First-principles data

formula & system & method & remark & log10 of the equilibrium site occupancy (fraction of sites) by the intact molecule at 250 °C, neglecting reactions \\
\hline
amorphous SiO$_2$ with 4.1 OH per 100 Å² of surface & HfCl4 adsorbed on a full inhibitor layer of methanesulfonic acid (bound by MeSO3H + OH* → CH3SO3* + H2O; 3.4 per nm²), less one molecule per cell,, 1.45 nm² periodic slab, gas held at 10 Pa & transition-state theory on optB88-vdW//r²SCAN+rVV10 & not checked against measurements; one patch of a glass that a learned potential made; the slab has a lower form; with estimated vibrations & -2.7 \\
amorphous Si3N4 with 4.3 NH2 and 4.3 NH per nm² & bis(cyclopentadienyl)ruthenium adsorbed on a full inhibitor layer of acetic acid (bound by AcOH + NH2* → C2H3O2* + NH3; 4.3 per nm²), 1.16 nm² cell, gas at 10 Pa & transition-state theory on r²SCAN+rVV10 & not checked against measurements; one patch of a glass that a learned potential made; the slab has a lower form; with estimated vibrations & -5.9 \\
W (110), bare & tetrakis(dimethylamido)hafnium adsorbed on a full inhibitor layer of (diethylamino)trimethylsilane (bound by SiMe3(NEt2) → SiC7H18N* + ½ H2; 2.0 per nm²), less one molecule per cell,, 1.48 nm² periodic slab, gas held at 10 Pa & transition-state theory on optB88-vdW//r²SCAN+rVV10 & not checked against measurements; with estimated vibrations & -3.7 \\
Cu (111), bare & tetrakis(dimethylamido)hafnium adsorbed on a full inhibitor layer of 1-octanethiol (bound by OctSH → C8H17S* + ½ H2; 6.1 per nm²), 1.48 nm² periodic slab, gas held at 10 Pa & transition-state theory on r²SCAN+rVV10 & not checked against measurements; with estimated vibrations & -11.4 \\
amorphous Al$_2$O$_3$ with 7.2 OH per 100 Å² of surface & Mo(CO)6 adsorbed on a full inhibitor layer of butylphosphonic acid (bound by BuPO3H2 + OH* → PC4H10O3* + H2O; 5.4 per nm²), less one molecule per cell,, 1.11 nm² periodic slab, gas held at 10 Pa & transition-state theory on optB88-vdW//r²SCAN+rVV10 & not checked against measurements; one patch of a glass that a learned potential made; the reference layer relaxed to a lower form; the slab has a lower form; with estimated vibrations & -5.3 \\
Ru (0001), bare & NH3 adsorbed, 1.01 nm² periodic slab, gas held at 10 Pa & transition-state theory on r²SCAN+rVV10 & - & -0.1 \\
Mo (110), bare & bis(acetylacetonato)dioxomolybdenum adsorbed on a full inhibitor layer of acetylacetone (enol) (bound by Hacac → C5H7O2* + ½ H2; 3.3 per nm²), less one molecule per cell,, 1.54 nm² periodic slab, gas held at 10 Pa & transition-state theory on rev-vdW-DF2//r²SCAN+rVV10 & not checked against measurements; the inhibitors move aside, over an unknown barrier; with estimated vibrations & 0.0 \\
amorphous HfO2 with 6.7 OH per nm² & (cyclopentadienyl)tris(dimethylamido)hafnium adsorbed on a full inhibitor layer of butanoic acid (bound by nPrCOOH + OH* → C4H7O2* + H2O; 5.0 per nm²), less one molecule per cell,, 1.19 nm² cell, gas at 10 Pa & transition-state theory on HSE06-D3(BJ)//r²SCAN+rVV10 & not checked against measurements; one patch of a glass that a learned potential made; with estimated vibrations & -6.7 \\
a-TiO2 slab with 4.1 OH per nm² following Mo(CO)6 → Mo(CO)5(ads) + CO(g) & H2 adsorbed, surface cell area 1.46 nm², p = 10 Pa & transition-state theory on HSE06-D3(BJ)//r²SCAN+rVV10 & not checked against measurements; one patch of a glass that a learned potential made & -7.2 \\
bare TiN(100) & tricarbonyl(2,3-dimethylbutadiene)ruthenium adsorbed on a full inhibitor layer of acetylacetone (enol) (bound by Hacac → C5H7O2* + ½ H2; 3.4 per nm²), less one molecule per cell,, 1.78 nm² cell, gas at 10 Pa & transition-state theory on r²SCAN+rVV10 & not checked against measurements; its electronic state is in doubt; with estimated vibrations & -10.9 \\
Si$_{0.5}$Ge$_{0.5}$(100)(2×1) at 1 ML H coverage (one H on each dimer atom) & PCl3 adsorbed, 1.22 nm² periodic slab, gas held at 10 Pa & transition-state theory on HSE06-D3(BJ)//r²SCAN+rVV10 & not checked against measurements; one random arrangement of the alloy & -7.9 \\